Calculated properties

compound; system; method; remark; result
amorphous HfO2 with 6.7 OH per nm²; "reaction O-[C3H9Si]* + Hf(OiPr)4 → O-Hf(OiPr)3* + [C3H9Si]OiPr (Hf(OiPr)4 = tetraisopropoxohafnium) at a full inhibitor layer of (dimethylamino)trimethylsilane (bound by SiMe3(NMe2) + H* → SiC3H9* + C2H7N; 2.5 per nm²), 1.19 nm² cell"; HSE06-D3(BJ)//r2SCAN+rVV10; "not checked against measurements; one patch of a glass that a learned potential made"; "transition-state energy (relative to the separated reactants) 0.19 eV; reaction energy (from the separated reactants to the adsorbed products) -0.82 eV; reaction energy (from the separated reactants to the separated products) -0.56 eV"
bare TiN(100); "reaction MoO2Cl2 → MoO2Cl2* (between the inhibitors) at a full inhibitor layer of p-toluidine (bound by toluidine → C7H8N* + ½ H2; 5.6 per nm²), less one molecule per cell,, 1.78 nm² cell, gas at 10 Pa"; transition-state theory on r2SCAN+rVV10; "not checked against measurements; from a constrained structure, not a true saddle; the top may be a constrained point on the way into the layer; with estimated vibrations"; "Arrhenius activation energy of the reaction from the adsorbed state (400 °C) 1.41 eV; log10 of the prefactor of the reaction from the adsorbed state in s⁻¹ (400 °C) 10.9; log10 of the rate constant of the reaction from the adsorbed state in s⁻¹ (400 °C) 0.4; log10 of the reverse rate constant in s⁻¹ (400 °C) -14.5; log10 of the reaction probability per collision (400 °C) -12.8"